Within DD-r2SCAN, interstitial H in hexagonal La2O3 (space group P-3m1) (net spin 1 μB at charge 0 and 0 μB at charge -1, in a metastable form at charge 0) (remark: one charge is never the lowest (negative U); such barriers missed their lab check, and real ones can be far lower) is found to have a classical barrier to electron trapping by the defect in charge state 0, from configuration-coordinate curves of 1.09 eV and an E_b (Marcus), electron capture, q = 0 of 1.25 eV. Within CCSD(T)//ωB97X-D3(BJ), the gas-phase dissociative electron attachment e⁻ + GaH2(SiMe3) → GaH2 + SiMe3⁻ (remark: not checked against measurements) is found to have a minimum energy thermochemically required for the reaction at 0 K of 2.06 eV.